MgZnPb2Sb4 in I-4, tetragonal; GGA-PBEsol; atomic volume: 34.1 Å³/atom
SiPb in I-4m2, tetragonal; r²SCAN; density of states within about 0.2 eV of the Fermi energy: 0.440 states/eV per atom; ⟨v_F⟩: 12.18 10⁵ m/s
Fe3NiN in Pm-3m, cubic; DFT-LDA (remark: doubtful); ΔH_f: -0.22 eV/atom
fluorite-type SnO2 in Fm-3m, cubic; DFT-LDA (remark: doubtful); density of states within about 0.2 eV of the Fermi energy: 0.010 states/eV per atom
GaBAs2 in R3m; r2SCAN+D4; atomic volume: 17.9 Å³/atom
Ru3Ga4 in C2/m, monoclinic; GGA-PBEsol; density of states within about 0.2 eV of the Fermi energy: 0.748 states/eV per atom; G_VRH: 38.25 GPa; polycrystalline Young's modulus (Hill): 105.0 GPa
B4NP3 in R3m, rhombohedral; HSE03; calculated minimum direct band gap: 1.621 eV
SnO, atomically thin sheet, +2.4% in-plane biaxial strain; r²SCAN; CBM depth below vacuum: 2.30 eV
In2AlP2Sb in Imm2, orthorhombic, uniaxially strained by +2% along [001]; r²SCAN; first-shell Al bond distance (max.): 2.641 Å; mean ε_trans: -0.658 %
MnI2 in C2/m, monoclinic, uniaxially strained by +1.2% along [010]; mBJ (remark: doubtful); effective mass of electrons: 1.57 mₑ
GaB3P4 in P-43m, P-43m order; GGA-PBEsol; lattice constant a: 4.762 Å; mass per unit volume: 3.476 g cm⁻³; mean NN distance: 2.041 Å
CuGaSi in P4/nmm, -1.5% biaxial strain in the (001) plane; GGA-PBE; lattice strain Δd/d_0 of the (001) planes: 2.487 %
K4PtNiH4 in P4/mmm, tetragonal, uniaxially strained by -1% along [110]; GGA-PBEsol; lowest optical-branch frequency at the BZ center (negative for an imaginary mode): 33.53 1/cm
TiGe in P4/nmm, tetragonal; GGA-PBEsol; ΔH_f: -0.50 eV/atom
Ba2FeTaO6 in P4/mmm, tetragonal; GGA-PBE (remark: not the ground state); lattice constant a: 4.038 Å; lattice parameter c: 8.509 Å; mass per unit volume: 7.271 g cm⁻³; mean NN distance: 2.164 Å; d_min(Ta–first shell): 1.981 Å; first-shell Ta bond distance (max.): 2.019 Å
C, atomically thin sheet, -1.6% in-plane biaxial strain; AM05; lowest optical-branch frequency at the BZ center (negative for an imaginary mode): 806.4 1/cm
ordered In0.5Al0.5Sb in Cm, monoclinic, uniaxially strained by +2% along [001]; HSE06@PBE; calculated minimum direct band gap: 1.061 eV
PbCa3O4 in C2/m, monoclinic; PBE+D3(BJ) (remark: doubtful: it includes the strain energy of another functional's geometry); ΔH_f: -2.54 eV/atom
PtCu6 in R-3m, rhombohedral, (0001) biaxial strain, ε = -1%; EAM (force field); atomic volume: 12.0 Å³/atom
CuAu-ordered GaAlN2 in P-4m2, -3% uniaxial strain along [001], other dimensions held; GGA-PBEsol; elastic strain energy: 8.678 meV atom⁻¹; applied uniaxial stress (σ > 0 for tension): -8.375 GPa
MnZnO2 in P3m1, trigonal; MACE-MPA-0 (machine-learned potential) (remark: not the ground state; without LO-TO splitting); top zone-centre optical mode: 465 1/cm
Cu2ScAlO4 in C2/m, monoclinic; GGA-PBE; mass per unit volume: 4.665 g cm⁻³; mean NN distance: 1.899 Å; lattice constant a: 11.54 Å; cell length b: 3.064 Å; lattice parameter c: 5.354 Å; ∠(a, c) of the conventional cell: 98.63 degrees
delafossite CuRhO2, (0001) biaxial strain, ε = +3%; GGA-PBEsol; elastic strain energy: 12.78 meV atom⁻¹; mean in-plane stress (negative in compression): 6.073 GPa
Sr2TiNbO6 in P4/mmm, tetragonal, (110) biaxial strain, ε = -0.8%; GGA-PBEsol; density of states within about 0.2 eV of the Fermi energy: 0.187 states/eV per atom; elastic strain energy: 1.853 meV atom⁻¹; mean in-plane stress (negative in compression): -2.815 GPa